Computed values

| formula | case | method | remark | O(film)–Mo(electrode) contacts per unit interface area [per nm²] | closest O(film)···Mo(electrode) contact [Å] | average contact length d_avg from oxygen in the film to molybdenum in the electrode [Å] | Hf(film)–Mo(electrode) contacts per unit interface area [per nm²] | closest Hf(film)···Mo(electrode) contact [Å] | average contact length d_avg from hafnium in the film to molybdenum in the electrode [Å] |
|---|---|---|---|---|---|---|---|---|---|
| orthorhombic (Pca2_1) Hf0.5Zr0.5O2(001) ferroelectric capacitor with Mo(110) electrodes at zero bias | 8 cation planes thick, ordered alloy, bcc Mo strained to fit the film, abrupt single-domain model, polarization counted from cubic fluorite, with 1/2 O removed and 1/2 F added for each outermost cation at its top interface, polarized away from the top interface, at the interface that the polarization points toward | r²SCAN+rVV10 | not checked against measurements; the film reconstructed here | 11.4 | 2.12 | 2.17 | 13.9 | 2.78 | 3.27 |